Computed values

| formula | space group | system | theory | remark | result |
|---|---|---|---|---|---|
| Pt-Pb compound PtPb2 | #225 | - | HSE12s+SOC | - | D(E) averaged from about 0.2 eV below to about 0.2 eV above E_F 0.421 states/eV per atom; average Fermi velocity 8.931 10⁵ m/s |
| Ti-Ta-Hf-Ru compound TiTaHfRu3 | #156 | on the lattice of TiTaNbRu3 | r²SCAN+SOC | - | D(E) averaged from about 0.2 eV below to about 0.2 eV above E_F 0.538 states/eV per atom |
| LaScGa2 | P4/mmm | -0.5% uniaxial strain along [001] | DFT (r2SCAN) | - | D(E) averaged from about 0.2 eV below to about 0.2 eV above E_F 0.561 states/eV per atom; average Fermi velocity 4.104 10⁵ m/s; strain energy 0.212 meV/atom; longitudinal stress in uniaxial tension (+) or compression (−) -0.448 GPa |
| Sr2Au2ZnSi5 | Amm2 | -1% uniaxial strain along [100] | DFT (LDA) | - | D(E) averaged from about 0.2 eV below to about 0.2 eV above E_F 0.357 states/eV per atom; strain energy 0.444 meV/atom; longitudinal stress in uniaxial tension (+) or compression (−) -0.736 GPa |
| barium silver oxide Ba2AgO4 | #139 | - | DFT (LDA) | doubtful: the average over energy may be far from the value at the Fermi level itself, and can even change the other way | D(E) averaged from about 0.2 eV below to about 0.2 eV above E_F 0.176 states/eV per atom |
| Nb-Zn compound Nb5Zn | #189 | - | DFT (r2SCAN) | - | D(E) averaged from about 0.2 eV below to about 0.2 eV above E_F 1.243 states/eV per atom |
| Ag-Al compound AgAl4 | #166 | - | HISS | - | D(E) averaged from about 0.2 eV below to about 0.2 eV above E_F 0.275 states/eV per atom |
| praseodymium rhodium silicide PrRhSi | #129 | - | DFT (r2SCAN) | 4f moments left out | D(E) averaged from about 0.2 eV below to about 0.2 eV above E_F 0.553 states/eV per atom; spin polarization ratio near the Fermi energy 51.73 %; largest on-site spin moment 0.105 Bohr magnetons |